| Compound | Space group | Theory | Atomic volume [A^3/atom] |
|---|---|---|---|
| In4S2Se3Te | Pm, #6 | rVV10 | 27.8 |
| CaMgGe | Pnma | MACE-MPA-0+D3(BJ) (machine-learned potential) | 22.3 |